{"compound": "bare monoclinic HfO2(-111)", "system": "C atom (in C2H3O2; bonded to 2 O and C) of reacted acetic acid (split into C2H3O2 (on Hf) and H (on O)), coverage 0.76 per nm²", "method": "r²SCAN+rVV10", "remark": "other products may be lower", "length of the shortest carbon–oxygen bond [Å]": 1.26, "longest C–O bond length [Å]": 1.28, "r(C-C) [Å]": 1.49, "height h above the top non-H atom of the adsorbate-free slab [Å]": 1.3}
{"compound": "Ir(111)-(2×2) with 0.25 ML of O in fcc sites", "system": "C atom (in C2F3O2; bonded to 2 O and C) of reacted CF3COOH (split into C2F3O2 (on Ir) and H (on O)), surface coverage 0.98 nm⁻²", "method": "r²SCAN+rVV10", "remark": "other products may be lower", "length of the shortest carbon–oxygen bond [Å]": 1.25, "longest C–O bond length [Å]": 1.26, "r(C-C) [Å]": 1.54, "height h above the top non-H atom of the adsorbate-free slab [Å]": 1.4}
{"compound": "Si(100)-(2×1), with one Cl on each dimer atom", "system": "C atom (in C3H6O2; bonded to 2 O and C, and to Si of the surface) of reacted EtCOOH (inserted into a surface Si-Si bond), coverage 0.85 per nm²", "method": "r²SCAN+rVV10", "remark": "other products may be lower", "length of the shortest carbon–oxygen bond [Å]": 1.41, "longest C–O bond length [Å]": 1.43, "r(C-C) [Å]": 1.52, "C–Si(surf) bond length [Å]": 1.91, "height h above the top non-H atom of the adsorbate-free slab [Å]": -0.5}
{"compound": "hydroxylated α-cristobalite SiO2(101) (single silanols, 4.9 OH/nm²)", "system": "C atom (in a molecule with no bond to the surface; bonded to 2 O and C) of intact adsorbed tBuCOOH, surface coverage 0.61 nm⁻²", "method": "r²SCAN+rVV10", "length of the shortest carbon–oxygen bond [Å]": 1.23, "longest C–O bond length [Å]": 1.31, "r(C-C) [Å]": 1.52, "height h above the top non-H atom of the adsorbate-free slab [Å]": 1.7}
{"compound": "clean Cu(111)", "system": "C atom (bonded to 2 O and C) of intact adsorbed EtCOOH, surface coverage 1.14 nm⁻²", "method": "r²SCAN+rVV10", "length of the shortest carbon–oxygen bond [Å]": 1.23, "longest C–O bond length [Å]": 1.32, "r(C-C) [Å]": 1.50, "height h above the top non-H atom of the adsorbate-free slab [Å]": 3.1}
{"compound": "clean NiAl(110) surface", "system": "C atom (bonded to 2 O and C) of intact adsorbed EtCOOH, surface coverage 1.08 nm⁻²", "method": "r²SCAN+rVV10", "length of the shortest carbon–oxygen bond [Å]": 1.24, "longest C–O bond length [Å]": 1.30, "r(C-C) [Å]": 1.49, "height h above the top non-H atom of the adsorbate-free slab [Å]": 3.1}
{"compound": "InGaZnO4 (amorphous, 6.9 surface OH per nm²)", "system": "C atom (in CO2; bonded to 2 O, and to O of the surface) of reacted CO2 (turned into CHO3 (with OH from the slab, on In and Zn)), surface coverage 0.86 nm⁻²", "method": "r²SCAN+rVV10", "remark": "one small patch, and a learned potential made the glass; the surface is metastable, as it has a lower form; other products may be lower", "length of the shortest carbon–oxygen bond [Å]": 1.27, "longest C–O bond length [Å]": 1.28, "C–O(surf) bond length [Å]": 1.31, "height h above the top non-H atom of the adsorbate-free slab [Å]": 0.3}
{"compound": "bare Si0.5Ge0.5(100) in the p(2×2) buckled-dimer reconstruction", "system": "C atom (bonded to 2 O and C) of intact adsorbed acetic acid, surface coverage 0.82 nm⁻²", "method": "r²SCAN+rVV10", "remark": "one random arrangement of the alloy", "length of the shortest carbon–oxygen bond [Å]": 1.26, "longest C–O bond length [Å]": 1.29, "r(C-C) [Å]": 1.48, "height h above the top non-H atom of the adsorbate-free slab [Å]": 2.1}
{"compound": "clean Ru(0001)", "system": "C atom (bonded to 2 O and C) of intact adsorbed acetic acid, surface coverage 0.99 nm⁻²", "method": "r²SCAN+rVV10", "length of the shortest carbon–oxygen bond [Å]": 1.24, "longest C–O bond length [Å]": 1.31, "r(C-C) [Å]": 1.49, "height h above the top non-H atom of the adsorbate-free slab [Å]": 3.1}
{"compound": "CoSi2(111) (bare, Si-Co-Si termination)", "system": "C atom (bonded to 2 O, and to Co of the surface) of intact adsorbed CO2, surface coverage 0.91 nm⁻²", "method": "r²SCAN+rVV10", "length of the shortest carbon–oxygen bond [Å]": 1.30, "longest C–O bond length [Å]": 1.31, "C–Co(surf) bond length [Å]": 1.85, "height h above the top non-H atom of the adsorbate-free slab [Å]": 1.1}
{"compound": "clean AlN(10-10) surface", "system": "C atom (in C2H3O2; bonded to 2 O and C) of reacted acetic acid (split into C2H3O2 (on Al) and H (on N)), surface coverage 1.08 nm⁻²", "method": "r²SCAN+rVV10", "remark": "other products may be lower", "length of the shortest carbon–oxygen bond [Å]": 1.26, "longest C–O bond length [Å]": 1.28, "r(C-C) [Å]": 1.49, "height h above the top non-H atom of the adsorbate-free slab [Å]": 2.3}